| compound | case | theory | remark | result |
|---|---|---|---|---|
| gaseous IrF6⁻ | triplet, anion of: iridium hexafluoride | ωB97X-D3(BJ) | - | Hirshfeld charge on Ir 0.62 e; minimum Hirshfeld charge on a single F atom -0.29 e; most positive Hirshfeld charge on a single F atom -0.23 e; Hirshfeld spin density on Ir 1.40; lowest Hirshfeld spin population on a single F atom 0.07; maximum Hirshfeld spin population on a single F atom 0.15 |
| gaseous Ir(CNMe)⁻ | singlet, anion of: (methyl isocyanide)iridium | ωB97X-D3(BJ) | - | Hirshfeld charge on Ir -0.59 e; Hirshfeld charge on the methyl isocyanide ligand -0.41 e |
| gaseous Ir(NH3)⁺ | triplet, cation of: ammineiridium | ωB97X-D3(BJ) | - | Hirshfeld charge on Ir 0.54 e; Hirshfeld charge of the ammine ligand 0.46 e; Hirshfeld spin density on Ir 1.97; Hirshfeld spin on the ammonia ligand 0.03 |
| gaseous IrCl(CO)3 | name: tricarbonylchloroiridium | ωB97X-D3(BJ) | - | Hirshfeld charge on Ir 0.03 e; Hirshfeld charge on Cl -0.27 e; least positive Hirshfeld partial charge among the CO ligands 0.00 e; highest Hirshfeld charge on any carbonyl ligand 0.12 e |
| gaseous Ir(PMe3)⁻ | singlet, anion of: (trimethylphosphine)iridium | ωB97X-D3(BJ) | a ground state's spin is unsure; more diffuse functions might bind the anion more; the ion is at best metastable | Hirshfeld charge on Ir -0.79 e; Hirshfeld charge on the trimethylphosphine ligand -0.21 e |
| gaseous IrO2F2⁻ | singlet, anion of: difluorodioxoiridium | ωB97X-D3(BJ) | - | Hirshfeld charge on Ir 0.39 e; Hirshfeld partial charge on each oxygen atom -0.32 e; Hirshfeld partial charge on each fluorine atom -0.37 e |
| gaseous Ir(C2H4)(CO) | name: carbonyl(ethylene)iridium | ωB97X-D3(BJ) | - | Hirshfeld charge on Ir 0.01 e; ethylene ligand charge (Hirshfeld) 0.03 e; Hirshfeld fragment charge of CO -0.04 e; Hirshfeld spin density on Ir 1.02; Hirshfeld spin population on the ethylene ligand 0.00; Hirshfeld spin population of the CO ligand -0.02 |
| gaseous Ir(NH2)⁻ | doublet, anion of: amidoiridium | ωB97X-D3(BJ) | - | Hirshfeld charge on Ir -0.67 e; amido ligand charge (Hirshfeld) -0.33 e; Hirshfeld spin density on Ir 1.00; Hirshfeld spin population of the amido group -0.01 |
| gaseous IrMeCl2⁻ | doublet, anion of: dichloro(methyl)iridium | ωB97X-D3(BJ) | - | Hirshfeld charge on Ir -0.05 e; q_Hirshfeld(CH₃) -0.21 e; Hirshfeld partial charge on each chlorine atom -0.37 e; Hirshfeld spin density on Ir 0.86; integrated Hirshfeld spin density on the methyl group -0.01; Hirshfeld ρs per Cl atom 0.08 |
| gaseous IrH(CO)3 | name: tricarbonylhydridoiridium | ωB97X-D3(BJ) | - | Hirshfeld charge on Ir -0.07 e; Hirshfeld charge on H -0.07 e; least positive Hirshfeld partial charge among the CO ligands 0.01 e; highest Hirshfeld charge on any carbonyl ligand 0.07 e |
| gaseous IrCp(CO)2⁻ | doublet, anion of: dicarbonyl(cyclopentadienyl)iridium | ωB97X-D3(BJ) | - | Hirshfeld charge on Ir 0.00 e; cyclopentadienyl Hirshfeld charge q(Cp) -0.46 e; least positive Hirshfeld partial charge among the CO ligands -0.28 e; highest Hirshfeld charge on any carbonyl ligand -0.26 e; Hirshfeld spin density on Ir 0.36; Hirshfeld spin population on the Cp ligand 0.23 |